First-principles data

Q: What does rev-vdW-DF2 give for the (100) La2Cu2O5 surface (Pbam) (10.8 Å thick)?
A: The near-Fermi-level density of states (DOS, window half-width ≈ 0.2 eV) is 0.380 states/eV per atom.

Q: What does LDA give for the (101) Ba3Mg2Zn surface (P4/mmm) (11.7 Å thick)?
A: The near-Fermi-level density of states (DOS, window half-width ≈ 0.2 eV) is 0.919 states/eV per atom.

Task: estimate the r²SCAN result for the (11-20) surface of Ti4AuZnC2 (P-6m2) (7.6 Å film).
Answer: near-Fermi-level density of states (DOS, window half-width ≈ 0.2 eV) 0.615 states/eV per atom

Q: What does optB88-vdW give for the (11-20) surface of YAuSi (P63mc) (6.4 Å film) (remark: doubtful)?
A: The near-Fermi-level density of states (DOS, window half-width ≈ 0.2 eV) is 0.649 states/eV per atom.